Computed values

Formula  Space group  Case  Theory  Electron affinity [eV]
CuIn2PSe2  I-4m2  (100) surface, 10.3 Å film  DFT (LDA)  4.7
GaBNP  C2/m  2D sheet, 3-layer-thick film  HISS+SOC  3.7